DFT results

DFT (PBEsol) run on CuLaBaS2Se (Cmcm, no. 63), P_Se defect, 1 in 6 (remark: doubtful) finished: substitution energy = 1.9 eV
vdW-DF-C09 run on Al3Cu4Ir3(100) (P2/m, no. 10), 22.5 Å film (remark: doubtful: it includes the strain energy of another functional's geometry) finished: surface energy = 2.4 J/m²
hybrid DFT (HSE06) run on Ni5Pt3(110) (P4/mmm, no. 123), 9.4 Å film finished: density of states within about 0.2 eV of the Fermi level = 0.236 states/eV per atom, spin polarisation near the Fermi level = -5.84 %, largest spin moment on one atom = 1.365 μB
DFT (r2SCAN) run on Al4CuRuW2 (Pmm2, no. 25), neutral Cu_W defect (14-fold site), 32-atom cell finished: density of states within about 0.4 eV of the Fermi level = 0.420 states/eV per atom
MVS run on Ag2In2Sn (P4/mbm), (101) surface, 7.6 Å film finished: calculated band gap = 0.0 eV
DFT (r2SCAN) run on Cu3CoTi4 (P4mm, no. 99), Cd_Cu defect (next to 2 Co, 6 Cu and 6 Ti), 1 in 12 finished: lattice constant a = 4.328 Å, lattice constant c = 6.019 Å, mean distance from the doped site to its 14 nearest neighbours = 2.838 Å, change in volume per atom = 1.861 %
HSE12s run on RuWTa4, (110)-oriented film, about 9 Å thick, with Os for the outermost Ru finished: calculated band gap = 0.0 eV
hybrid DFT (HSE06) run on Ga4In3P5As2 (R3m, no. 160), Si_Ga defect (site 3 of 4), 1 in 12 finished: calculated widest gap near the Fermi level = 0.490 eV, calculated gap between filled and empty levels = 0.000 eV